Computed values

1. 2×1-reconstructed Si(100) slab with both atoms of every dimer singly F-terminated, surface Si atom (bonded to F and 3 Si, and to N of the adsorbate; 1.2 Å below the adsorbate-free surface's top heavy atom) beside intact adsorbed HfCp(NMe2)3, surface concentration Γ = 0.85 nm⁻²: PBEsol ΔSCF on r²SCAN+rVV10 geometries (remark: its lab check passed, but had no case like this; partly dissociated, with a bond stretched by over 18%; at best metastable, as a reacted form is lower) E_B(Si 2p3/2) (adsorbate-free surface E_vac = 0, calibrated to one experimental line) 106.69 eV, Si 2p3/2 core-level shift with respect to the substrate line 1.06 eV
2. pristine (10-10) facet of β-phase Si3N4, surface Si atom (bonded to 3 N, and to Ru of the adsorbate; 0.5 Å above the adsorbate-free surface's top heavy atom) beside intact adsorbed RuCp2, surface concentration Γ = 0.76 nm⁻²: r²SCAN ΔSCF on r²SCAN+rVV10 geometries (remark: its lab check passed, but had no case like this) E_B(Si 2p3/2) (adsorbate-free surface E_vac = 0, calibrated to one experimental line) 107.43 eV, Si 2p3/2 core-level shift with respect to the substrate line 0.04 eV, initial-state term of ΔE_B(Si 2p3/2) relative to the substrate line 0.46 eV, final-state component of the Si 2p3/2 CLS (referenced to the substrate line) -0.42 eV